Calculated properties

formula, functional, remark, "thermal conductivity (Allen-Feldman, 100 K) [W/m·K]", "thermal conductivity (Allen-Feldman, 150 K) [W/m·K]", "thermal conductivity (Allen-Feldman, 200 K) [W/m·K]", "thermal conductivity (Allen-Feldman, 250 K) [W/m·K]", "thermal conductivity (Allen-Feldman, 400 K) [W/m·K]", "thermal conductivity (Allen-Feldman, 500 K) [W/m·K]"
a-In0.74Al0.13Hf0.13O1.565, r2SCAN+rVV10, a learned potential made the glass; this method failed its lab check; its conductivities tend to be low, 0.422, 0.562, 0.663, 0.733, 0.842, 0.874